Computed values

1. Rb8WMo8Sb6TeO48 in C2: r²SCAN ΔE$_{f}$ -1.98 eV/atom
2. Ho$_{3}$Er$_{3}$Ta$_{4}$B$_{20}$ in Cmmm, orthorhombic: r2SCAN+rVV10 ΔE$_{f}$ -0.80 eV/atom
3. Ir$_{5}$Al$_{8}$ in Pm-3m, cubic: r²SCAN ΔE$_{f}$ -0.87 eV/atom
4. Mn$_{4}$NiSb$_{4}$ in P6$_{3}$/mmc, hexagonal: r²SCAN ΔE$_{f}$ -0.19 eV/atom
5. Na$_{8}$Au$_{2}$Te$_{5}$Cl$_{30}$ in P-1, triclinic: r2SCAN+rVV10 ΔE$_{f}$ -1.20 eV/atom
6. Ba$_{7}$Ge$_{4}$Te$_{5}$ in Pm, monoclinic: r²SCAN ΔE$_{f}$ -1.45 eV/atom
7. Ba$_{24}$AuIn$_{16}$P$_{31}$ in P1, triclinic: HSEsol ΔE$_{f}$ -0.93 eV/atom
8. CaGaTaO$_{5}$ in C2/c, monoclinic: HSE ΔE$_{f}$ -2.78 eV/atom